Computed values

compound	space group	case	method	remark	result
non-crystalline SiOₓ of composition x = 1.5 (Si<sub>44</sub>O<sub>66</sub> cell)	-	reaction Si-O + H2O → Si-OH + H-O of one molecule with one Si-O bond, one bond chosen as representative, 1.6 Å long, coordination 4 O at the attacked Si and 2 Si at the leaving O, angle at that O 156°	transition-state theory on r2SCAN+rVV10	not checked against measurements; the glass is a bond-switching model; the attacked bond doesn't fully break; a higher saddle may lie on the way; no tunnelling or back reaction	log10 of the pre-exponential factor in s⁻¹ at 900 °C, including the zero-point contribution 13.5
zincblende Al<sub>0.67</sub>Sc<sub>0.33</sub>N with 8.33% Ga cation substitution	-	zero external stress, random alloy modelled by one Al<sub>28</sub>Sc<sub>16</sub>Ga<sub>4</sub>N<sub>48</sub> SQS	HSE06 on r2SCAN+rVV10 geometries	not checked against measurements	energy relative to the wurtzite-type (B4) structure 99.7 meV per formula unit
reaction SiCH3* → CH3* + Si* on Si-terminated C49-TiSi2(021) (axes a < c < b)	-	-	harmonic transition-state theory on optB88-vdW//rev-vdW-DF2	the same calculation in rev-vdW-DF2 missed its lab check on barriers	log10(k<sub>f</sub>/s⁻¹) at 200 °C -3.3; log10(k<sub>f</sub>/s⁻¹) at 300 °C -0.5; log10(k<sub>f</sub>/s⁻¹) at 400 °C 1.5; log10 of the reverse reaction rate per site in s⁻¹ at unit coverages and 300 °C -0.6
a free-standing (100) film of 6 cation layers cut from θ (C2/m) Al2O3	-	indexed on a 11.8 × 2.9 × 5.6 Å cell, 2×1 cell, with 3 HF taken up on each face per 33 Å² cell	one-shot HSE06 on r2SCAN+rVV10 orbitals and geometries	not checked against measurements	surface energy per unit area (mean of both faces, relative to the crystal and free HF at 0 K) -0.66 J/m²; energy with respect to the bulk α phase (corundum, R-3c) and gas-phase HF at 0 K -65.8 meV per cation; energy of the crystal that it was cut from relative to the bulk α (corundum, R-3c) phase 45.1 meV per cation; integral adsorption energy per HF, starting from the uncovered film (negative for exothermic uptake) -0.902 eV
Ge(001) with an overlayer of Al<sub>2</sub>O<sub>3</sub>	-	mean line of the regular Ge atoms inside the Ge in a stack	HSE06 ΔSCF	one small model of the interface	difference of the Ge 2p binding energy from that of gaseous GeH4 (the solid's counted from the valence band maximum of Ge, and the gas's from the vacuum level) -7.52 eV
In-Ga-Zn oxide (amorphous, 1:3:2 metal atomic ratio)	-	Ga atom (bonded to 5 O at 1.84 to 2.16 Å), pristine structure from quench run 4	HSE06 on r2SCAN geometries	such values missed their lab check; a learned potential made the glass	⁷¹Ga quadrupolar coupling constant C_Q 23.1 MHz
tetragonal (P42/nmc) phase of ZrO<sub>2</sub> doped with Mg on 9.38% of cation sites, with 4.69% of the O sites vacant for charge compensation	-	zero external stress, random alloy modelled by one Zr<sub>29</sub>Mg<sub>3</sub>O<sub>61</sub> SQS	r2SCAN+rVV10	not checked against measurements	smallest of the three pseudocubic lattice parameters 5.070 Å; length of the middle pseudocubic axis 5.073 Å; largest of the three pseudocubic cell lengths 5.132 Å
gaseous IrO2Cl2	-	name: dichlorodioxoiridium	B2GP-PLYP-D3(BJ)//ωB97X-D3(BJ)	not checked against measurements; spin-contaminated	ionization energy (adiabatic) 9.21 eV; vertical electron affinity 3.00 eV; electron affinity E(optimized neutral) − E(optimized anion) 4.82 eV
corundum-type Ga<sub>2</sub>O<sub>3</sub>	-	Ni atom occupying a Ga lattice site	r2SCAN	-	closest nickel–oxygen distance, charge state +1 1.90 Å; displacement of Ni from the lattice site in charge state +1 0.17 Å; closest nickel–oxygen distance, charge state 0 1.92 Å; displacement of Ni from the lattice site in charge state 0 0.11 Å; closest nickel–oxygen distance, charge state -1 2.00 Å; displacement of Ni from the lattice site in charge state -1 0.03 Å
Ti-substituted Pca2₁ ZrO<sub>2</sub>, 6.25% of cation sites	-	(001) film, -1% biaxial strain, Zr<sub>30</sub>Ti<sub>2</sub>O<sub>64</sub> SQS cell, homogeneous polarization switching with polar and spacer layers interchanged	r2SCAN	the same calculation in r2SCAN+rVV10 missed its lab check; real films switch at far lower fields	intrinsic coercive field from the maximum slope of the switching path, forward 9.7 MV/cm; E<sub>c</sub>,int from the path's maximum slope, backward direction 9.9 MV/cm
gas-phase dissociative electron attachment e⁻ + Mo(EtCp)2H2 → Mo(EtCp)H2 + EtCp⁻	-	-	PBE0-D3(BJ)//ωB97X-D3(BJ)	not checked against measurements	thermochemical threshold at 0 K 3.24 eV
the gas-phase dissociation tfac⁺ (rearranged) → CH3C(O)CHCCF3 + O⁺	-	parent molecule: the neutral radical of the trifluoroacetylacetonato ligand	ωB97M-V//ωB97X-D3(BJ)	not checked against measurements	fragmentation energy at 0 K 10.48 eV
cubic NiSi<sub>2</sub>	Fm-3m, cubic	free-standing [110] NW (diameter 1.66 nm), 63 atoms per unit cell, composition Ni<sub>21</sub>Si<sub>42</sub>, T = 300 K, transport along the wire axis, projected onto atomic spheres	r2SCAN	-	ballistic conductance projected onto the under-coordinated atoms, normalised to the total 70.0 %
Si(110), with one H on each top Si atom	-	etch step (*Si)(*SiH)SiH2 + H(g) → (*Si)SiH3 + *SiH• (H• breaking the Si-Si chain bond; once the site has reacted with 1 H2), 1.25 nm² cell	RPBE//r2SCAN+rVV10	r2SCAN+rVV10 missed its lab check on barriers; no saddle was found; other bonds change too; semilocal DFT tends to lower or remove radicals' barriers	forward barrier from the starting geometry of the path 0.83 eV
the gas-phase dissociative ionization e⁻ + Bi(vinyl)3 → Bi(vinyl)2 + C2H3⁺ + 2 e⁻	-	-	ωB97M-V//ωB97X-D3(BJ)	not checked against measurements	thermochemical threshold at 0 K 10.85 eV
bare molybdenum(110)	-	reaction HfCl4 → HfCl4* (between the inhibitors) at a full inhibitor layer of (dimethylamino)trimethylsilane (bound by SiMe3(NMe2) → SiC5H14N* + ½ H2; 2.0 per nm²), supercell area of 1.54 nm²	optB88-vdW//r2SCAN+rVV10	not checked against measurements; the inhibitors move aside, over an unknown barrier	final-state energy with products adsorbed, relative to reactants at infinite separation -1.50 eV